DFT results

| formula | case | functional | remark | ⁷¹Ga QCC (C_Q) [MHz] |
|---|---|---|---|---|
| reduced-density amorphous InGaZnO4 (ρ = 4.75 g cm⁻³) | Ga atom (bonded to 4 O at 1.80 to 1.86 Å), defect-free, quenched sample 6 | r2SCAN with semicore states | such values missed their lab check; a learned potential made the glass | 16.5 |